DFT results

Task: estimate the HSE06 on r2SCAN geometries result for an In atom (bonded to 6 O; 3.82 Å from the defect) at an O vacancy holding two H (charge 0; as two H on metals; the missing O was bonded to 1 In, 1 Ga and 1 Zn; nearest metals Zn at 2.1 Å, In at 2.1 Å, Zn at 2.7 Å, Ga at 3.0 Å and Ga at 3.1 Å) in amorphous InGaZnO4 (cooled at 3 K/ps) (remark: such values missed their lab check, which had only other elements; a learned potential made the glass; the sign means little, as η is near 1).
Answer: quadrupole coupling C_Q of ¹¹⁵In 192 MHz